DFT results

| Compound | Case | Theory | Remark | Nuclear quadrupole coupling constant C_Q of ¹⁷O [MHz] | Asymmetry η_Q of the quadrupole coupling tensor |
|---|---|---|---|---|---|
| amorphous InGaZnO4 quenched at 270 K/ps | O atom (bonded to 2 Ga and 1 Zn; to 1 In, 1 Ga and 1 Zn without the defect; 2.47 Å from the defect) at an O vacancy holding one H (charge -1; as H on metal; the missing O was bonded to 1 In, 1 Ga and 1 Zn; nearest metals Zn at 1.6 Å, In at 2.0 Å, Ga at 2.5 Å, Zn at 3.1 Å and Zn at 3.5 Å) | r2SCAN meta-GGA | such values missed their lab check; a learned potential made the glass; it may ionize in a larger cell; metals trap two of the electrons, and in HSE06 such forms are almost never as stable as charge +1; includes a lasting rearrangement of the glass | 5.18 | 0.45 |